Computed values

compound  symmetry  case  method  remark  result
CN$_4$Si$_2$  #41  under +0.75% shear between [001] and [100]  r²SCAN  without LO-TO splitting  ω$_{max}$(Γ) 2336 cm-1
potassium platinum selenide K$_2$PtSe$_2$  #36  -  GGA-PBEsol  -  transverse sound velocity v$_t$ of the polycrystalline aggregate 1.549 km/s; Debye temperature from elastic constants 171.7 K
MgTiFe4  F-43m  -  EAM (force field)  without LO-TO splitting  ω$_{max}$(Γ) 371 cm-1
ordered Ga$_{0.5}$Al$_{0.5}$P  #8  fixed GaAlAs$_2$ cell  GGA-PBEsol  without LO-TO splitting  ω$_{max}$(Γ) 376 cm-1
intermetallic Ti$_3$W$_5$  #119  -  GGA-PBEsol  without LO-TO splitting  ω$_{max}$(Γ) 287 cm-1
intermetallic Y$_4$RuCu$_3$  #123  -  r²SCAN  -  enthalpy of formation -0.29 eV per atom
zirconium sulfide Zr$_2$S  #164  -  r²SCAN  without LO-TO splitting  ω$_{max}$(Γ) 357 cm-1
cobalt hafnium niobium silicide Co$_4$HfNbSi$_4$  #65  uniaxially strained by +1.6% along [100]  r²SCAN  -  cell volume per atom 12.9 Å^3/atom